DD-PBE0 on HSE06 geometries predicts that Mg on Si's site next to P on C's site in 4H-SiC [P63mc] (4H polytype, charge +2, spin 3/2, on the quasi-cubic site of C and the quasi-cubic site of Si, about C3v symmetry) has a total spin population on the C atoms of 2.45 electrons, a total spin population on the Mg atoms of 0.14 electrons, a total spin population on the P atoms of 0.22 electrons and a total spin population on the Si atoms of 0.19 electrons. PBEsol on HSE06 geometries gives the V_B-Hᵢ associate in c-boron nitride (charge +1, spin 3/2, about C3v symmetry, nucleus: B with 4 N at 1.55 to 1.56 Å, 3.12 Å from the atom with the most spin, mean of 3 alike) (remark: a state with opposed spins is lower; not HSE06's ground state; not a gapped ground state in this method) an isotropic ¹¹B hyperfine coupling constant of -0.68 MHz, an A_dip(¹¹B) (A∥ = A_iso + 2A_dip) of 0.36 MHz, a ¹¹B quadrupolar coupling constant C_Q of 0.12 MHz and a Voronoi spin population of the atom of 0.003 electrons. r2SCAN+rVV10 predicts that a surface Au atom (bonded to H and 9 Au; 0.1 Å above the adsorbate-free surface's top heavy atom; one of 3 alike) beside the adsorbed product of the step SiH4 → SiH3* + H* on uncovered (111) face of gold (coverage 0.86 × 10¹⁴ cm⁻²) (remark: the real surface's full reconstruction is left out; the product may have lower forms) has a bond distance R(Au–H) of 1.89 Å, an Au-Au bond length (min) of 2.84 Å and a d_max(Au–Au) of 3.01 Å. ωB97M-V/C-PCM//B3LYP-D4 gives the aqueous cleavage of the Si-Ge bond of SiH2-Ge on an edge of a ten-atom cage cut from silicon and capped with H, as on a (100) face, with Si elsewhere (a cluster model of SiGe) by OH⁻ (adduct-free direct pathway, 1 M etchant, 3 added explicit waters) (remark: this method missed its lab check) a Gibbs free energy of association of the separated reactants into the reactant complex at 25 °C of 43.3 kJ mol⁻¹, a G(TS1) − G(separated reactants) at 25 °C (forming Si–O and breaking Si–Ge with H transfer) of 49.2 kJ mol⁻¹, a Gibbs energy with respect to the infinitely separated reactants of the intermediate with the bond cleaved and a new group attached to the centre at 25 °C of -7.6 kJ mol⁻¹, a ΔG of TS2 vs. separated reactants (H transfer, 25 °C) of 18.2 kJ mol⁻¹ and a G_rel of the product complex (25 °C, reference: infinitely separated reactants) of -29.1 kJ mol⁻¹. RPBE//rev-vdW-DF2 gives the reaction Ir(cod)(Cp)* → Ir(Cp)* + cod* on Ir(111) precovered with 5.6 NH per nm² (1.61 nm² cell, cod: 1,5-cyclooctadiene) (remark: the layer has a lower arrangement that the search missed; the search may have missed a lower arrangement of the layer; DFT didn't follow the whole path; the reactant is unbound in this method, so this means little) a transition-state energy relative to the adsorbed reactant of 2.10 eV. RPBE//rev-vdW-DF2 predicts that the reaction SiH2I2* → SiH2I* + I* on Co/Si-terminated CoSi(100) precovered with 8.5 Cl per nm² (1.17 nm² cell) (remark: not checked against measurements; the surface itself rearranges; it may split as it lands; the layer rearranges into a higher form than its reference, and a lower one may exist) has a reaction energy at infinite separation of the adsorbed species of 2.94 eV. HSE06 on r2SCAN+rVV10 geometries gives an unsupported 8-cation-layer (011) slab cleaved from ferroelectric o-HfO₂ (Pca21) (polar axis [001], positive face: F⁻ added, negative face: O → F, 2 each per 37 Å²) (remark: not checked against measurements; the bare film is only metastable; it may have no barrier to the lower form; only metastable) a shift in bulk-based ionization potential from the bare-slab value (averaged over both surfaces) of -0.27 eV. DD-RSH-CAM predicts that a Zr_Al center in ordered In₀.₅Al₀.₅P [P4̄m2] has a distance between Zr and its nearest neighbor P in the 0 charge state of 2.54 Å, a Zr dopant offset from the lattice site at q = 0 of 0.01 Å, a distance between Zr and its nearest neighbor P in the -1 charge state of 2.54 Å and a Zr dopant offset from the lattice site at q = -1 of 0.02 Å. harmonic transition-state theory on r2SCAN+rVV10//rev-vdW-DF2 predicts that the reaction Al(C2H5)2(Cp)* → Al(C2H5)(Cp)* + C2H5* on Al-terminated θ-CuAl2(001) (remark: the same calculation in rev-vdW-DF2 missed its lab check on barriers; an adsorbate's ring lies on the surface, and has nearly left its metal) has a log10(k_f/s⁻¹) at 200 °C of 9.8, a log10(k_f/s⁻¹) at 300 °C of 10.3 and a log10(k_f/s⁻¹) at 400 °C of 10.7. rev-vdW-DF2//r2SCAN+rVV10 gives the Si(111) surface with every top-layer Si capped by one OH, after 0.9 OH per nm² are exchanged for F (surface unit cell of 1.15 nm²) (remark: r2SCAN+rVV10 missed its lab check on level shifts) a change in vacuum level on surface modification, aligned to the potential in the slab interior of 0.20 eV. ωB97M(2) with measured sublimation enthalpies and rev-vdW-DF2's formation energy of the solid gives the reaction 1/3 Ru3(CO)12(g) + Al(CH3)3(g) → RuAl(s) + 3/2 C2H6(g) + 4 CO(g) (remark: the same calculation in ωB97M-V missed its lab check) a ΔH_298K for the reaction of 0.54 eV. G0W0@ωB97X-D3(BJ)//ωB97X-D3(BJ) predicts that gaseous CHI2 (name: diiodomethyl radical) (remark: not checked against measurements) has a binding energy of occupied level 13, counted from the highest, with levels of like energy grouped of 23.8 eV and a binding energy of occupied level 14, counted from the highest, with levels of like energy grouped of 24.4 eV. r2SCAN with semicore states predicts that an In atom (bonded to 6 O at 2.14 to 2.41 Å) in amorphous phase of In-Ga-Zn-O with 2:1:2 cation stoichiometry (quenched structure 6, no defects) (remark: such values missed their lab check, which had only other elements; a learned potential made the glass) has a ¹¹⁵In NQCC (C_Q) of -161 MHz. r2SCAN with HSE06 band edges gives a substitutional vanadium impurity at the Ga site in corundum-type gallium oxide (remark: such peaks were too low in GaN; this method missed its lab check on levels) an emission peak energy for radiative electron capture in charge state +2 of 1.34 eV. r²SCAN gives the P_Ge-V_Si associate in zinc-blende Si₀.₅Ge₀.₅ [F4̄3m] (an ordered alloy, charge -1, C3v symmetry, local vibrational mode: the only one, 2-fold degenerate) (remark: the ground state's spin is unsure; another spin is lower in r2SCAN) a mode kinetic energy fraction on the defect P of 0.38, a kinetic energy fraction of the mode localized on a Si neighbor at 2.30 Å from the defect P of 0.18, a mode KE fraction on one Si at 2.31 Å from defect P (higher of 2 values) of 0.18 and a mode KE fraction on one Si at 2.31 Å from defect P (lower of 2 values) of 0.18. r2SCAN+rVV10 gives a C atom (in C2H6S; bonded to 3 H and C) of reacted EtSH (bonded to the surface, from which H2S came loose) on zinc-blende ZnS(110) with a monolayer of H₂S (one per top-layer Zn) that is one-third dissociated to SH and H (coverage 0.82 × 10¹⁴ cm⁻²) (remark: the surface is metastable, as it has a lower form; other products may be lower) a bond distance R(C–H) of 1.09 Å, a C–C bond length of 1.51 Å and a vertical distance above the highest heavy atom of the adsorbate-free surface of 2.5 Å. B2GP-PLYP-D3(BJ)//ωB97X-D3(BJ) gives the gas-phase dissociative ionization e⁻ + La(OH)(OEt)2 → La(OH)(OEt) + OEt⁺ (rearranged) + 2 e⁻ (remark: not checked against measurements) a thermodynamic threshold (T = 0 K) of 10.90 eV. r²SCAN gives an O atom (bonded to 2 Ga and 1 Zn; 1.73 Å from the defect) at interstitial H (charge +1; as a hydroxyl; nearest metals Zn at 2.3 Å, Zn at 2.5 Å, Ga at 2.6 Å, Zn at 2.8 Å and Ga at 2.9 Å) in amorphous GaZnO_x (Ga/Zn = 1/2) (remark: not checked against measurements; a learned potential made the glass; includes a lasting rearrangement of the glass; without the cell's charged background, about 0.2 eV higher per unit of positive charge; with the core hole its sign may differ) an initial-state ΔBE(O 1s) vs. the O mean in the defect-free film of -0.05 eV and a defect-induced initial-state shift in the O 1s binding energy of the same atom of 0.07 eV. LAK on r2SCAN geometries gives an In atom (bonded to 5 O at 2.04 to 2.24 Å) in amorphous phase of In-Ga-Zn-O with 3:2:1 cation stoichiometry (quenched structure 6, no defects) (remark: such values missed their lab check, which had only other elements; a learned potential made the glass) a ¹¹⁵In NQCC (C_Q) of -278 MHz. r2SCAN+rVV10 gives germanium and cerium co-doped Hf₀.₅Zr₀.₅O₂, monoclinic P21/c polymorph, 6.25% and 6.25% of cation sites respectively (σ = 0, single SQS configuration, Hf₁₄Zr₁₄Ge₂Ce₂O₆₄) a mean static k value at fixed strain of 19.9, a smallest principal value of ε_r^S (static) of 17.0, a middle principal static relative permittivity at fixed strain of 20.0 and a largest principal static dielectric constant at fixed strain of 22.8. a collision-limit estimate on ωB97M(2)//PBE0-D3(BJ) predicts that the gas-phase reaction [Sr(OMe)2]2 → 2 Sr(OMe)2 (remark: not checked against measurements) has an upper-bound log10 k(p→∞) at 300 °C, with k in s⁻¹ of -2.4 and an upper-bound log10 k(p→∞) at 400 °C, with k in s⁻¹ of 0.9. r2SCAN+rVV10 predicts that the band of the wag of H bonded to Ru and Si (the higher in wavenumber of 2 such; one mode per cell) at the reacting site before the step SiH3* → SiH2* + H* (earlier: SiH4 dissociates at its bond to H) on uncovered (0001) face of ruthenium (1.0 nm² supercell) (remark: not checked against measurements; other bonds also changed, which the equation doesn't show) has an integrated IR absorption intensity per cell, polarised along the surface normal of 0.0 km/mol. r²SCAN predicts that an H atom (of a hydroxyl; nearest O at 0.970 and 2.46 Å; its O has Ga at 1.91 Å (which has 4 O), In at 2.28 Å (5 O), In at 2.61 Å (6 O)) at interstitial H (charge -1; as a hydroxyl; nearest metals Ga at 2.4 Å, In at 2.7 Å, In at 2.7 Å, In at 2.9 Å and In at 3.1 Å) in amorphous In-Ga-Zn oxide (In:Ga:Zn = 4:1:1) (remark: such values missed their lab check, which had only other elements; a learned potential made the glass; metals trap two of the electrons, and in HSE06 such forms are almost never as stable as charge +1; includes a lasting rearrangement of the glass) has a ²H quadrupole coupling constant C_Q of 0.293 MHz and a η (EFG) of 0.05. harmonic transition-state theory on RPBE//rev-vdW-DF2 predicts that the reaction iPr-dad* → CH3CH(CH3)NCHCHNC(CH3)CH3* + H* on Ni(111) (iPr-dad: 1,4-diisopropyl-1,4-diazabutadiene) has a log10(k_f/s⁻¹) at 200 °C of 4.0, a log10(k_f/s⁻¹) at 300 °C of 5.6, a log10(k_f/s⁻¹) at 400 °C of 6.7, a base-10 logarithm of the per-site reverse rate constant in s⁻¹ at 300 °C and unit coverages of 2.1 and a log10 of the reactive sticking coefficient at 300 °C of -13.8. RPBE gives Ta self-diffusion along the Σ7 (321)[-111] symmetric tilt grain boundary in bcc Ta (remark: the same calculation in r2SCAN missed its lab check; metastable, as the host can rebuild around the defect) an energy required to form a Ta self-interstitial of 1.52 eV. transition-state theory on rev-vdW-DF2//r2SCAN+rVV10 gives the reaction AsH3(g) → AsH2* + H* (dissociative adsorption; AsH2 goes to the Ga atom and H to the As atom) at two bonded surface atoms (bare Ga and bare As) on clean GaAs(110), strained by +3.0% in its plane (1.44 nm² cell) (remark: r2SCAN+rVV10 missed its lab check on barriers) a log10 of the reaction rate per free site in s⁻¹ from the gas at 1 Torr and 400 °C of -1.9, a log10 of the reaction rate per free site in s⁻¹ from the gas at 1 Torr and 550 °C of -1.1, a log10 of the reaction rate per free site in s⁻¹ from the gas at 1 Torr and 700 °C of -0.4, a lg(k/s⁻¹), adsorbed state → TS, at 400 °C of 4.8, a lg(k/s⁻¹), adsorbed state → TS, at 550 °C of 6.2 and a lg(k/s⁻¹), adsorbed state → TS, at 700 °C of 7.1. HSE06 + one-dimensional multiphonon theory predicts that interstitial H in theta-Al2O3 [C2/m] (net spin 1 μB at charge 0 and 0 μB at charge -1) (remark: one charge is never the lowest (negative U); from an extrapolated curve; such values missed their lab check badly, and real capture can be far faster) has a σ_n (direct multiphonon, 300 K, q = 0) of 2.8e-14 cm², a σ_n (direct multiphonon, 150 K, q = 0) of 3.9e-14 cm², a σ_n (direct multiphonon, 450 K, q = 0) of 2.3e-14 cm², a direct multiphonon rate coefficient for electron capture at T = 300 K into the defect with initial charge q = 0 of 5.2e-07 cm³/s and an E_a of the electron capture cross section around 300 K, defect initially in charge state 0 of -0.01 eV. r²SCAN gives a free-standing 1.91 nm thick (110) film of ScAl [Pm-3m] (8 atomic layers, 300 K, current along [1-10]) (remark: not checked against measurements) a ballistic-limit G/W (chemical potential shift Δμ = -0.2 eV) of 8.80 G₀/nm, a ballistic-limit G/W (chemical potential shift Δμ = -0.1 eV) of 9.29 G₀/nm, a ballistic-limit G/W (chemical potential shift Δμ = +0.1 eV) of 9.33 G₀/nm and a ballistic-limit G/W (chemical potential shift Δμ = +0.2 eV) of 10.1 G₀/nm. PBEsol ΔSCF on r2SCAN+rVV10 geometries gives a C atom (bonded to H and 2 C; one of 3 alike) of intact adsorbed pyridine on bare bixbyite In2O3(111) (coverage 0.56 per nm²) (remark: not checked against measurements) a core-level C 1s binding-energy shift relative to C bonded to H and 2 C in gaseous pyridine, a mean over 3 such atoms of -0.09 eV. r2SCAN+rVV10//rev-vdW-DF2 predicts that the reaction Cu(hfac)(vtms)* → Cu(CF3C(O)CC(CF3)O)(vtms)* + H* on Cu(111) (hfac: hexafluoroacetylacetonate, vtms: vinyltrimethylsilane, SiC5H12) (remark: this method puts whole depositions too far uphill) has a reaction energy at infinite separation of the adsorbed species of 0.16 eV. r²SCAN predicts that an In atom (bonded to 5 O; 2.98 Å from the defect) at an O vacancy holding two H (charge 0; as two H on metals; the missing O was bonded to 2 In and 1 Ga; nearest metals In at 1.8 Å, In at 2.1 Å, Ga at 2.9 Å, In at 3.2 Å and In at 3.5 Å) in amorphous phase of In-Ga-Zn-O with 10:1:1 cation stoichiometry (remark: not checked against measurements; a learned potential made the glass; with the core hole its sign may differ) has an initial-state ΔBE(In 1s) vs. the In mean in the defect-free film of 0.04 eV and a defect-induced initial-state shift in the In 1s binding energy of the same atom of -0.01 eV. RPBE//r2SCAN+rVV10 predicts that a neutral S atom on Ge's site in hydrogen-covered germanium (111) surface (surface cell area 1.25 nm²) (remark: r2SCAN+rVV10 missed its lab check; includes a rearrangement of the surface) has an E_seg, L8 → L2 (negative if favorable) of -0.62 eV, a ΔE_seg from layer 8 to layer 3 (negative values favour segregation) of 0.00 eV and a segregation energy from the eighth atomic layer to the fourth atomic layer (negative if favourable) of 0.01 eV.